Formula; Symmetry; Case; Theory; Remark; Result
lutetium beryllium chromium oxide (LuBeCrO4); Pnma; temperature: 300; Boltzmann equation in PET-OMat, on a structure that the potential relaxed and DFT didn't; without scattering by spins; "b-axis lattice thermal conductivity at 300 K (machine-learned interatomic potential, phonon BTE) 10.60 W/(m·K); MLIP-based BTE lattice thermal conductivity along c at 300 K 18.33 W/(m·K)"
ZnGe7As2; I-4m2; temperature: 300; Boltzmann equation in PET-MAD, on a structure that the potential relaxed and DFT didn't; without scattering by electrons; "b-axis lattice thermal conductivity at 300 K (machine-learned interatomic potential, phonon BTE) 30.36 W/(m·K); MLIP-based BTE lattice thermal conductivity along c at 300 K 20.38 W/(m·K)"
sodium nickel oxide (NaNi3O6); C2/m; temperature: 300; Boltzmann equation in PET-OMat, on a structure that the potential relaxed and DFT didn't; without scattering by spins; "b-axis lattice thermal conductivity at 300 K (machine-learned interatomic potential, phonon BTE) 15.08 W/(m·K); MLIP-based BTE lattice thermal conductivity along c at 300 K 2.48 W/(m·K)"
RuIrSb5Te; C2/m; temperature: 300, grain: 50; Boltzmann equation in PET-MAD, on a structure that the potential relaxed and DFT didn't; without scattering by electrons; "b-axis lattice thermal conductivity at 300 K (machine-learned interatomic potential, phonon BTE) 12.31 W/(m·K); MLIP-based BTE lattice thermal conductivity along c at 300 K 10.96 W/(m·K); orientationally averaged lattice thermal conductivity κ_lat with grain-boundary scattering (d = 50 nm, T = 300 K, ML potential, BTE) 3.25 W/(m·K)"
MgCr2O4; Fd-3m; temperature: 300; Boltzmann equation in PET-OMat, on a structure that the potential relaxed and DFT didn't; without scattering by spins; "b-axis lattice thermal conductivity at 300 K (machine-learned interatomic potential, phonon BTE) 51.43 W/(m·K); MLIP-based BTE lattice thermal conductivity along c at 300 K 51.43 W/(m·K)"
sodium lead nickel oxide (Na2PbNiO4); P4_122; temperature: 300; Boltzmann equation in PET-OMat, on a structure that the potential relaxed and DFT didn't; without scattering by spins; "b-axis lattice thermal conductivity at 300 K (machine-learned interatomic potential, phonon BTE) 3.58 W/(m·K); MLIP-based BTE lattice thermal conductivity along c at 300 K 3.46 W/(m·K)"
AuVS2; P63/mmc; temperature: 300; Boltzmann equation in PET-OMat, on a structure that the potential relaxed and DFT didn't; without scattering by spins; "b-axis lattice thermal conductivity at 300 K (machine-learned interatomic potential, phonon BTE) 31.65 W/(m·K); MLIP-based BTE lattice thermal conductivity along c at 300 K 32.06 W/(m·K)"
alpha-CuMoO4; -; temperature: 300; Boltzmann equation in PET-OMat, on a structure that the potential relaxed and DFT didn't; without scattering by spins; "b-axis lattice thermal conductivity at 300 K (machine-learned interatomic potential, phonon BTE) 0.94 W/(m·K); MLIP-based BTE lattice thermal conductivity along c at 300 K 0.73 W/(m·K)"
NiCo2(AsO4)2; Cmce; temperature: 300; Boltzmann equation in PET-OMat, on a structure that the potential relaxed and DFT didn't; without scattering by spins; "b-axis lattice thermal conductivity at 300 K (machine-learned interatomic potential, phonon BTE) 6.63 W/(m·K); MLIP-based BTE lattice thermal conductivity along c at 300 K 7.56 W/(m·K)"
magnesium vanadium oxide (Mg4VO5); R-3m; temperature: 300; Boltzmann equation in PET-OMat, on a structure that the potential relaxed and DFT didn't; without scattering by spins; "b-axis lattice thermal conductivity at 300 K (machine-learned interatomic potential, phonon BTE) 22.59 W/(m·K); MLIP-based BTE lattice thermal conductivity along c at 300 K 15.44 W/(m·K)"
cesium nickel oxide (CsNiO2); C2/m; temperature: 300; Boltzmann equation in PET-OMat, on a structure that the potential relaxed and DFT didn't; without scattering by spins; "b-axis lattice thermal conductivity at 300 K (machine-learned interatomic potential, phonon BTE) 0.60 W/(m·K); MLIP-based BTE lattice thermal conductivity along c at 300 K 6.96 W/(m·K)"